Calculated properties

Formula  Theory  Remark  Work function of the separated electrode [eV]  W$_{sep}$ (unrelaxed) [J/m2]
Hf$_3$Sc gate electrode on amorphous HfSiO$_4$  r2SCAN  a learned potential made the glass  3.19  2.80